{"formula": "NbAg", "sg": "P4/mmm, no. 123", "xc": "PET-OMAD-S (machine-learned potential)", "energy relative to the Pmma phase [meV per atom]": -56.22}
{"formula": "SiSn", "sg": "P6_3/mmc, no. 194", "xc": "GFN1-xTB (tight binding)", "energy relative to the Pmma phase [meV per atom]": -93.18}
{"formula": "wurtzite SiGe", "sg": "P63mc", "xc": "GGA-PBEsol", "energy relative to the Pmma phase [meV per atom]": 19.45}
{"formula": "SrCa", "sg": "Pm-3m, no. 221", "xc": "GGA-PBE", "remark": "doubtful: it includes the strain energy of another functional's geometry", "energy relative to the Pmma phase [meV per atom]": 12.14}